First-principles data

| compound | symmetry | case | method | remark | result |
|---|---|---|---|---|---|
| Os2Al3 | I4/mmm, No. 139 | aluminum self-interstitial | RPBE | the same calculation in r2SCAN missed its lab check on diffusion in compounds; a lower path may exist; uses lower magnetic states in which it wasn't relaxed | c-axis migration barrier 1.87 eV; c-axis diffusion activation energy Q, E_f + Em, stoichiometric composition at 300 °C 6.67 eV |
| gas-phase reaction Mg(CF3)2 → Mg(CF3) + CF3 | - | - | a collision-limit estimate on PBE0-D3(BJ) | not checked against measurements | upper limit of log10 k∞ (k∞ in s⁻¹) at 200 °C -8.3; upper limit of log10 k∞ (k∞ in s⁻¹) at 300 °C -3.6; upper limit of log10 k∞ (k∞ in s⁻¹) at 400 °C -0.3 |
| gas-phase dissociative electron attachment e⁻ + tBu-amd → (CH3)3CNCNC(CH3)3⁻ (as loosely held pieces) + CH3 | - | parent molecule: the neutral radical of the N,N'-di-tert-butylacetamidinato ligand | ωB97M-V//ωB97X-D3(BJ) | not checked against measurements | thermochemical threshold at 0 K 0.94 eV |
| In in place of one Rh atom in the top plane of the Rh(110) surface | - | - | rev-vdW-DF2 | - | In z-coordinate relative to the top atoms of the clean slab (positive towards vacuum) 0.39 Å; shift of In from its lattice site 0.39 Å; minimum In–Rh interatomic distance 2.75 Å; Bader net atomic charge Q(In) 0.53 e; largest atomic displacement in the host lattice 0.04 Å |
| hydroxylated monoclinic ZrO2(-111), with 4.5 bridging OH per nm² | - | reaction Ru(tmm)(CO)3 → Ru(tmm)(CO)2* + CO (Ru(tmm)(CO)3 = tricarbonyl(trimethylenemethane)ruthenium) at a full inhibitor layer of aniline (bound by aniline + OH* → C6H6N* + H2O; 2.3 per nm²), 1.33 nm² cell | HSE06-D3(BJ)//r²SCAN+rVV10 | not checked against measurements | transition-state energy relative to the separated reactants 1.30 eV; reaction barrier from the adsorbed state 2.19 eV; transition-state destabilization by the inhibitor (positive if raised), inhibited minus uninhibited surface at their respective best sites 0.58 eV; energy change of reaction from isolated reactants to adsorbed products 0.81 eV |
| amorphous In-Ga-Zn oxide (In:Ga:Zn = 5:1:6) | - | Zn atom (bonded to 4 O; 3.83 Å from the defect) at interstitial H (charge +1; as a hydroxyl; nearest metals Zn at 2.5 Å, Zn at 2.6 Å, In at 2.7 Å, In at 3.0 Å and Zn at 3.3 Å) | r2SCAN | such values missed their lab check; a learned potential made the glass | ⁶⁷Zn quadrupole coupling constant (C_Q) -23.7 MHz; quadrupolar asymmetry parameter ηQ 0.23 |
| unsupported 6-cation-layer HfO2 (100) slab cleaved from the antipolar Pbca phase | - | bare surfaces, 1 × 2 lateral supercell, indices for lattice parameters 10.0, 5.2 and 5.0 Å | r²SCAN on r²SCAN+rVV10 geometries | not checked against measurements | surface energy per unit area (mean of both faces) 2.1 J/m^2; E − E(bulk monoclinic P21/c) 617.5 meV per cation; energy of the parent bulk crystal relative to the bulk monoclinic (P21/c) phase 44.1 meV per cation; magnitude of the vacuum-level offset between the two faces 0.01 eV |
| organosilicate glass (SiCOH) with CH2 as a quarter of its bridges (modelled as Si32C16O48H32) | - | one H2O molecule, at one cell's lowest site, centred 2.35 Å from the nearest atom of the undisturbed glass, closest contact H to O 2.20 Å | rev-vdW-DF2 on r²SCAN+rVV10 geometries | not checked against measurements; the glass is a bond-switching model | incorporation energy relative to the isolated gas species (negative if bound) -0.56 eV |